According to ωB97M-V/SMD//B3LYP-D4, the fourth transition state in the aqueous cleavage of the Si-O bond of SiF3-OSi(OH)3 (a cluster model of SiO2) by HO2⁻ (keeping its O-O bond) (3 further explicit waters, etchant at 1 mol/L, associative path; at this point: 2 H transfers) has a Wiberg bond order between the central Si and the leaving O of 0.49, a net atomic charge of the silicon centre from intrinsic atomic orbitals of 1.91 e and an IAO charge on the leaving O of -1.00 e. According to ωB97M-V/SMD//B3LYP-D4, the first transition state in the aqueous cleavage of the Si-O bond of Si(OH)3-OHf(OH)3 (a cluster model of a silicate of Hf) by HF with H3O⁺ (3 further explicit waters, etchant at 1 mol/L, its parts already together, associative path; at this point: Si-F forms and H transfer) (remark: a structure keeps a stray imaginary mode) has a Wiberg bond order between the central Si and the leaving O of 0.73, a net atomic charge of the silicon centre from intrinsic atomic orbitals of 1.90 e, an IAO charge on the leaving O of -0.90 e and a Si-F Wiberg bond order (forming bond) of 0.25. According to ωB97M-V/SMD//B3LYP-D4, the second intermediate in the aqueous cleavage of the Si-O bond of Si(OSi(OH)3)2(OH)-OSi(OH)3 (a cluster model of SiO2) by OH⁻ (3 further explicit waters, etchant at 1 mol/L, associative path; at this point: adduct) has a Wiberg bond order between the central Si and the leaving O of 0.61, a net atomic charge of the silicon centre from intrinsic atomic orbitals of 1.87 e and an IAO charge on the leaving O of -1.01 e. At the ωB97M-V/SMD//B3LYP-D4 level, the first transition state in the aqueous cleavage of the Si-O bond of Si(OH)3-OGa(OH)2(H2O) (a cluster model of a silicate of Ga) by acid hydrolysis with H3O⁺ (3 further explicit waters, etchant at 1 mol/L, associative path; at this point: Si-O forms) shows a Wiberg bond order between the central Si and the leaving O of 0.55, a net atomic charge of the silicon centre from intrinsic atomic orbitals of 1.91 e, an IAO charge on the leaving O of -0.84 e and a Si-O Wiberg bond order (forming bond) of 0.21. According to ωB97M-V/SMD//B3LYP-D4, the fourth transition state in the aqueous cleavage of the Si-O bond of SiF3-OSi(OSiH3)3 (a cluster model of SiO2) by HF with H3O⁺ (3 further explicit waters, etchant at 1 mol/L, its parts already together, associative path; at this point: Si-O breaks) has a Wiberg bond order between the central Si and the leaving O of 0.18, a net atomic charge of the silicon centre from intrinsic atomic orbitals of 2.04 e and an IAO charge on the leaving O of -0.85 e. At the ωB97M-V/SMD//B3LYP-D4 level, TS1 for Si–O bond cleavage in SiF₃-OSi(OH)₂F (SiO₂ cluster model) by aqueous OH⁻ (3 further explicit waters, etchant at 1 mol/L, associative path; at this point: Si-O forms) (remark: the vibrations don't confirm a saddle) shows a Wiberg bond order between the central Si and the leaving O of 0.80, a net atomic charge of the silicon centre from intrinsic atomic orbitals of 2.11 e, an IAO charge on the leaving O of -1.03 e and a Si-O Wiberg bond order (forming bond) of 0.09. According to ωB97M-V/SMD//B3LYP-D4, the second transition state in the aqueous cleavage of the Si-O bond of Si(OSiH3)3-OH (a cluster model of SiO2) by NH2OH (by its O) (3 further explicit waters, etchant at 1 mol/L, associative path; at this point: H transfer) has a Wiberg bond order between the central Si and the leaving O of 0.50, a net atomic charge of the silicon centre from intrinsic atomic orbitals of 1.85 e and an IAO charge on the leaving O of -0.81 e. According to ωB97M-V/SMD//B3LYP-D4, the third intermediate in the aqueous cleavage of the Si-O bond of Si(OSiH3)(OH)2-OSiH3 (a cluster model of SiO2) by water (helped by HF) (3 further explicit waters, etchant at 1 mol/L, associative path; at this point: adduct) has a Wiberg bond order between the central Si and the leaving O of 0.36, a net atomic charge of the silicon centre from intrinsic atomic orbitals of 1.88 e and an IAO charge on the leaving O of -0.84 e. According to ωB97M-V/SMD//B3LYP-D4, the second transition state for cleavage of the Si–O bond in the SiO₂ cluster model Si(OSiH₃)₂(OH)-OSiH₃ by OH⁻ in water (3 further explicit waters, etchant at 1 mol/L, associative path; at this point: Si-O breaks) has a Wiberg bond order between the central Si and the leaving O of 0.22, a net atomic charge of the silicon centre from intrinsic atomic orbitals of 1.88 e and an IAO charge on the leaving O of -1.02 e. At the ωB97M-V/SMD//B3LYP-D4 level, the second transition state in the aqueous cleavage of the Si-O bond of Si(SiH3)3-OH (a cluster model of silicon) by HF (3 further explicit waters, etchant at 1 mol/L, associative path; at this point: Si-O breaks and 2 H transfers) shows a Wiberg bond order between the central Si and the leaving O of 0.43, a net atomic charge of the silicon centre from intrinsic atomic orbitals of 0.60 e and an IAO charge on the leaving O of -0.85 e. According to ωB97M-V/SMD//B3LYP-D4, the fourth transition state in the aqueous cleavage of the Si-O bond of Si(NH2)2(OH)-OSiH3 (a cluster model of silicon oxynitride) by acid hydrolysis with H3O⁺ (3 further explicit waters, etchant at 1 mol/L, associative path; at this point: Si-O forms) has a Wiberg bond order between the central Si and the leaving O of 0.65, a net atomic charge of the silicon centre from intrinsic atomic orbitals of 1.82 e, an IAO charge on the leaving O of -1.03 e and a Si-O Wiberg bond order (forming bond) of 0.16. At the ωB97M-V/SMD//B3LYP-D4 level, the intermediate in the aqueous cleavage of the Si-O bond of Si(CH3)(OH)2-OSiH3 (a cluster model of a low-k organosilicate) by F⁻ (3 further explicit waters, etchant at 1 mol/L, associative path; at this point: adduct) shows a Wiberg bond order between the central Si and the leaving O of 0.54, a net atomic charge of the silicon centre from intrinsic atomic orbitals of 1.80 e, an IAO charge on the leaving O of -1.05 e and a Wiberg bond index of the newly formed Si–F bond of 0.42. At the ωB97M-V/SMD//B3LYP-D4 level, the second transition state in the aqueous cleavage of the Si-O bond of Si(OH)F2-OSiH3 (a cluster model of SiO2) by water (helped by ethylenediamine) (3 further explicit waters, etchant at 1 mol/L, associative path; at this point: Si-O breaks) shows a Wiberg bond order between the central Si and the leaving O of 0.23, a net atomic charge of the silicon centre from intrinsic atomic orbitals of 1.94 e and an IAO charge on the leaving O of -1.05 e. At the ωB97M-V/SMD//B3LYP-D4 level, the third intermediate in the aqueous cleavage of the Si-O bond of SiF3-OB(OH)3⁻ (a cluster model of borosilicate glass) by H3PO4 (3 further explicit waters, etchant at 1 mol/L, associative path; at this point: adduct) shows a Wiberg bond order between the central Si and the leaving O of 0.46, a net atomic charge of the silicon centre from intrinsic atomic orbitals of 1.96 e and an IAO charge on the leaving O of -0.73 e. According to ωB97M-V/SMD//B3LYP-D4, the first intermediate in the aqueous cleavage of the Si-O bond of SiF3-OSi(OH)3 (a cluster model of SiO2) by acid hydrolysis with H3O⁺ (3 further explicit waters, etchant at 1 mol/L, associative path; at this point: adduct) has a Wiberg bond order between the central Si and the leaving O of 0.70, a net atomic charge of the silicon centre from intrinsic atomic orbitals of 2.06 e and an IAO charge on the leaving O of -1.02 e. According to ωB97M-V/SMD//B3LYP-D4, the first intermediate (IM1) of the aqueous Si(OH)F₂-OSi(OH)₃ + HF reaction (Si–O cleavage, SiO₂ cluster model) (3 further explicit waters, etchant at 1 mol/L, associative path; at this point: adduct) has a Wiberg bond order between the central Si and the leaving O of 0.67, a net atomic charge of the silicon centre from intrinsic atomic orbitals of 2.02 e and an IAO charge on the leaving O of -1.03 e. According to ωB97M-V/SMD//B3LYP-D4, the fourth transition state in the aqueous cleavage of the Si-O bond of SiF3-OSi(OH)F2 (a cluster model of SiO2) by OH⁻ (3 further explicit waters, etchant at 1 mol/L, associative path; at this point: Si-O breaks and 3 H transfers) has a Wiberg bond order between the central Si and the leaving O of 0.34, a net atomic charge of the silicon centre from intrinsic atomic orbitals of 1.94 e and an IAO charge on the leaving O of -0.93 e. According to ωB97M-V/SMD//B3LYP-D4, the intermediate (INT) along the aqueous-phase pathway for Si–O bond breaking by the OH⁻ anion in the Si(OH)₂F-OSiH₃ cluster model of SiO₂ (2 further explicit waters, etchant at 1 mol/L, associative path; at this point: adduct) has a Wiberg bond order between the central Si and the leaving O of 0.53, a net atomic charge of the silicon centre from intrinsic atomic orbitals of 1.90 e and an IAO charge on the leaving O of -1.02 e. At the ωB97M-V/SMD//B3LYP-D4 level, the second transition state for cleavage of the Si–O bond in the SiO₂ cluster model Si(OH)₃-OSiH₃ by HF₂⁻ in water (4 further explicit waters, etchant at 1 mol/L, associative path; at this point: Si-O breaks and H transfer) shows a Wiberg bond order between the central Si and the leaving O of 0.25, a net atomic charge of the silicon centre from intrinsic atomic orbitals of 1.93 e and an IAO charge on the leaving O of -0.91 e. According to ωB97M-V/SMD//B3LYP-D4, the first intermediate in the aqueous cleavage of the Si-O bond of Si(OH)3-OSiF3 (a cluster model of SiO2) by water (3 further explicit waters, in pure water, associative path; at this point: adduct) has a Wiberg bond order between the central Si and the leaving O of 0.52, a net atomic charge of the silicon centre from intrinsic atomic orbitals of 1.89 e and an IAO charge on the leaving O of -1.04 e. According to ωB97M-V/SMD//B3LYP-D4, the intermediate in the aqueous cleavage of the Si-O bond of Si(CH3)(OH)2-OSiH3 (a cluster model of a low-k organosilicate) by HF2⁻ with NH4⁺ (3 further explicit waters, etchant at 1 mol/L, its parts already together, associative path; at this point: adduct) has a Wiberg bond order between the central Si and the leaving O of 0.49, a net atomic charge of the silicon centre from intrinsic atomic orbitals of 1.81 e, an IAO charge on the leaving O of -1.02 e and a Wiberg bond index of the newly formed Si–F bond of 0.47. At the ωB97M-V/SMD//B3LYP-D4 level, the second transition state in the aqueous cleavage of the Si-O bond of Si(OH)2-O in the ring Si(OH)2O(SiH2O) (a cluster model of strained SiO2) by H3PO4 (3 further explicit waters, etchant at 1 mol/L, associative path; at this point: H transfer) (remark: a structure keeps a stray imaginary mode) shows a Wiberg bond order between the central Si and the leaving O of 0.54, a net atomic charge of the silicon centre from intrinsic atomic orbitals of 1.87 e and an IAO charge on the leaving O of -1.07 e. At the ωB97M-V/SMD//B3LYP-D4 level, the second intermediate in the aqueous cleavage of the Si-O bond of Si(OSiH3)(OH)F-OSiH3 (a cluster model of SiO2) by water (3 further explicit waters, in pure water, associative path; at this point: adduct) shows a Wiberg bond order between the central Si and the leaving O of 0.42, a net atomic charge of the silicon centre from intrinsic atomic orbitals of 1.92 e and an IAO charge on the leaving O of -0.87 e. At the ωB97M-V/SMD//B3LYP-D4 level, the fourth transition state in the aqueous cleavage of the Si-O bond of SiF3-OB(OH)2 (a cluster model of borosilicate glass) by H3PO4 (3 further explicit waters, etchant at 1 mol/L, associative path; at this point: H transfer) shows a Wiberg bond order between the central Si and the leaving O of 0.32, a net atomic charge of the silicon centre from intrinsic atomic orbitals of 1.97 e and an IAO charge on the leaving O of -0.66 e.